Calculations on the reaction (Cp)* + O* → cyclo[CCHCHCHCH]* + OH* on Mo(321) with RPBE//rev-vdW-DF2 (remark: not checked against measurements) yield a ΔE_rxn (species adsorbed separately) of 0.38 eV.

With RPBE//r²SCAN+rVV10, we obtain for the reaction H2 → H* + H* on Ru(0001) at full monolayer H* coverage on fcc sites (lateral cell area: 1.01 nm²) (remark: not checked against measurements; the product is barely a minimum) a ΔE, separated reactants → adsorbed products of 1.07 eV.